Simulation summary

r²SCAN predicts that the (111) AlCTi3 surface (#221) (top layer Ti3Al, then C) has an electron work function of 4.4 eV.